Computed values

| Crystal | Symmetry | Case | Method | Remark | Result |
|---|---|---|---|---|---|
| Pd-Co-In compound PdCoIn4 | P4/mmm | - | DFT (LDA) | - | calculated band gap 0.00 eV |
| strontium indium gallium oxide (SrInGaO4) | Imma | - | optB88-vdW | - | calculated band gap 1.83 eV |
| C10H8Cl2CuI2N2 | P-1 | - | DFT (LDA) | - | largest spin moment on one atom 0.494 μB |
| BaNbB4 | P6/mmm | - | DFT-PBEsol | - | calculated band gap 0.00 eV |
| Sn2SeTe | - | sheet | MS2 | - | ionization potential 4.13 eV |
| titanium niobium molybdenum nitride (TiNbMo2N4) | P-3m1 | - | DFT-PBEsol | - | volume 9.9 Å³ per atom |
| BiTaO4 | I41/amd | - | DFT (LDA) | - | mean electron effective mass 0.48 electron masses |
| copper zinc gallium sulfide (Cu2ZnGa2S5) | Cm | ε_biax = +2.4% in the (010) plane, all other strains zero | DFT-PBEsol | doubtful: the gap is so narrow that the bands may be inverted | mean electron effective mass 0.10 electron masses |
| Pu-In compound PuIn3 | Pm-3m | - | DFT-HSE06 | not the ground state; doubtful | bulk modulus 47 GPa |
| calcium nickel oxide (CaNiO2) | Pmmn | at 2 gigapascals | AM05 | - | net magnetic moment 0.47 μB per atom |
| PN9 | R-3 | - | HSE06+D3 | - | calculated band gap 4.37 eV |
| C2H7N3O2 | P-1 | under biaxial strain of +2.4% in the (010) plane | MACE-MPA-0+D3(BJ) (machine-learned potential) | - | energy relative to the unstrained cell 0.867 meV/atom; mean in-plane stress, positive in tension 0.563 GPa |